DFT (r2SCAN) run on Hf₃Zr₂Bi₂ (C2/m) finished: interband ε2 (0.5 eV) = 60, interband ε2 (0.75 eV) = 38, interband ε2 (1 eV) = 27, interband ε2 (1.25 eV) = 27, interband ε2 (1.5 eV) = 24, interband ε2 (2 eV) = 19
r2SCAN+rVV10 run on La₂PdTe (Cmcm) finished: interband ε2 (3 eV) = 7.3, interband ε2 (5 eV) = 8.8
DFT (r2SCAN) run on Y3Pt2AuIn3 (P-62m) finished: interband ε2 (3 eV) = 14, interband ε2 (5 eV) = 6.9
DFT (r2SCAN) run on Ni₂IrGa₃ (P4/mmm) finished: interband ε2 (0.5 eV) = 42, interband ε2 (0.75 eV) = 17, interband ε2 (1 eV) = 19, interband ε2 (1.25 eV) = 18, interband ε2 (1.5 eV) = 19, interband ε2 (2 eV) = 14
DFT (r2SCAN) run on Y3Rh2Cu (P-3m1) finished: interband ε2 (3 eV) = 8.0, interband ε2 (5 eV) = 10
DFT (r2SCAN) run on Th₂Ge (I4/mcm) finished: interband ε2 (0.5 eV) = 60, interband ε2 (0.75 eV) = 62, interband ε2 (1 eV) = 48, interband ε2 (1.25 eV) = 41, interband ε2 (1.5 eV) = 37, interband ε2 (2 eV) = 28
DFT (r2SCAN) run on Sc₂In (P6₃/mmc) finished: interband ε2 (0.5 eV) = 17, interband ε2 (0.75 eV) = 19, interband ε2 (1 eV) = 34, interband ε2 (1.25 eV) = 28, interband ε2 (1.5 eV) = 24, interband ε2 (2 eV) = 15
DFT (r2SCAN) run on Sr₃Zn₄ (Immm) finished: interband ε2 (3 eV) = 3.0, interband ε2 (5 eV) = 3.0
DFT (r2SCAN) run on Mo3Rh5 (Cmmm) finished: interband ε2 (0.5 eV) = 142, interband ε2 (0.75 eV) = 98, interband ε2 (1 eV) = 93, interband ε2 (1.25 eV) = 78, interband ε2 (1.5 eV) = 55, interband ε2 (2 eV) = 43
DFT (r2SCAN) run on VNiPt (Pmmn) finished: interband ε2 (0.5 eV) = 41, interband ε2 (0.75 eV) = 35, interband ε2 (1 eV) = 32, interband ε2 (1.25 eV) = 39, interband ε2 (1.5 eV) = 38, interband ε2 (2 eV) = 35
r2SCAN+rVV10 run on Sr6Au2Ga (Fmmm) finished: interband ε2 (0.5 eV) = 82, interband ε2 (0.75 eV) = 31, interband ε2 (1 eV) = 19, interband ε2 (1.25 eV) = 17, interband ε2 (1.5 eV) = 15, interband ε2 (2 eV) = 10
DFT (r2SCAN) run on Sc₂MgZn₁₆ (R3m) finished: interband ε2 (0.5 eV) = 110, interband ε2 (0.75 eV) = 66, interband ε2 (1 eV) = 36, interband ε2 (1.25 eV) = 31, interband ε2 (1.5 eV) = 30, interband ε2 (2 eV) = 28
DFT (r2SCAN) run on ScZrNiPt (F4̄3m) finished: interband ε2 (0.5 eV) = 95, interband ε2 (0.75 eV) = 26, interband ε2 (1 eV) = 18, interband ε2 (1.25 eV) = 14, interband ε2 (1.5 eV) = 12, interband ε2 (2 eV) = 9.7
r2SCAN+rVV10 run on La4Se3 (R-3m) finished: interband ε2 (0.5 eV) = 63, interband ε2 (0.75 eV) = 44, interband ε2 (1 eV) = 24, interband ε2 (1.25 eV) = 15, interband ε2 (1.5 eV) = 7.6, interband ε2 (2 eV) = 4.6
DFT (r2SCAN) run on BiMg₂IrO₈ (Cmmm) finished: interband ε2 (3 eV) = 8.4, interband ε2 (5 eV) = 3.0
DFT (r2SCAN) run on L12 Pt₃Ag finished: interband ε2 (3 eV) = 9.5, interband ε2 (5 eV) = 4.1
DFT (r2SCAN) run on Sc₅As₄S (Immm) finished: interband ε2 (3 eV) = 11, interband ε2 (5 eV) = 8.4
DFT (r2SCAN) run on PtGa2Al (Cmcm) finished: interband ε2 (0.5 eV) = 27, interband ε2 (0.75 eV) = 28, interband ε2 (1 eV) = 28, interband ε2 (1.25 eV) = 23, interband ε2 (1.5 eV) = 24, interband ε2 (2 eV) = 28
DFT (r2SCAN) run on Li₄Rh₂TlIn (P4̄m2) finished: interband ε2 (0.5 eV) = 37, interband ε2 (0.75 eV) = 45, interband ε2 (1 eV) = 27, interband ε2 (1.25 eV) = 16, interband ε2 (1.5 eV) = 17, interband ε2 (2 eV) = 11
DFT (r2SCAN) run on Zr₃NiIrPdAl₃ (P6̄) finished: interband ε2 (0.5 eV) = 28, interband ε2 (0.75 eV) = 23, interband ε2 (1 eV) = 38, interband ε2 (1.25 eV) = 42, interband ε2 (1.5 eV) = 31, interband ε2 (2 eV) = 26
DFT (r2SCAN) run on Pd2Pt3Cu2 (C2/m) finished: interband ε2 (0.5 eV) = 182, interband ε2 (0.75 eV) = 100, interband ε2 (1 eV) = 59, interband ε2 (1.25 eV) = 41, interband ε2 (1.5 eV) = 30, interband ε2 (2 eV) = 19
DFT (r2SCAN) run on Nb₄MoRu₃ (Pmmm) finished: interband ε2 (3 eV) = 28, interband ε2 (5 eV) = 19
DFT (r2SCAN) run on LaAu (Pnma) finished: interband ε2 (3 eV) = 5.4, interband ε2 (5 eV) = 6.3
DFT (r2SCAN) run on La₂PdAuGe₂ (P6̄m2) finished: interband ε2 (3 eV) = 9.8, interband ε2 (5 eV) = 8.3
DFT (r2SCAN) run on Sr₃Ca₄Sn₃N₂ (Cmmm) finished: interband ε2 (0.5 eV) = 9.2, interband ε2 (0.75 eV) = 5.5, interband ε2 (1 eV) = 5.9, interband ε2 (1.25 eV) = 7.0, interband ε2 (1.5 eV) = 8.2, interband ε2 (2 eV) = 9.2
DFT (r2SCAN) run on YZrRuIr (F-43m) finished: interband ε2 (0.5 eV) = 79, interband ε2 (0.75 eV) = 52, interband ε2 (1 eV) = 47, interband ε2 (1.25 eV) = 41, interband ε2 (1.5 eV) = 27, interband ε2 (2 eV) = 15
DFT (r2SCAN) run on HfPtCuAl (F-43m) finished: interband ε2 (0.5 eV) = 0.09, interband ε2 (0.75 eV) = 0.19, interband ε2 (1 eV) = 15, interband ε2 (1.25 eV) = 41, interband ε2 (1.5 eV) = 37, interband ε2 (2 eV) = 16
DFT (r2SCAN) run on Ca3Pd4Bi2As2 (P-3m1) finished: interband ε2 (0.5 eV) = 12, interband ε2 (0.75 eV) = 12, interband ε2 (1 eV) = 20, interband ε2 (1.25 eV) = 22, interband ε2 (1.5 eV) = 28, interband ε2 (2 eV) = 27
DFT (r2SCAN) run on YAgAl (Pnma) finished: interband ε2 (3 eV) = 8.1, interband ε2 (5 eV) = 7.2
DFT (r2SCAN) run on RhAuZn₂ (P4/mmm) finished: interband ε2 (3 eV) = 7.8, interband ε2 (5 eV) = 7.6
DFT (r2SCAN) run on Ca₃PdSn₅ (P6̄2m) finished: interband ε2 (0.5 eV) = 46, interband ε2 (0.75 eV) = 24, interband ε2 (1 eV) = 26, interband ε2 (1.25 eV) = 29, interband ε2 (1.5 eV) = 28, interband ε2 (2 eV) = 21
DFT (r2SCAN) run on Ag₅Au₅Al₂ (C2/m) finished: interband ε2 (3 eV) = 5.4, interband ε2 (5 eV) = 4.0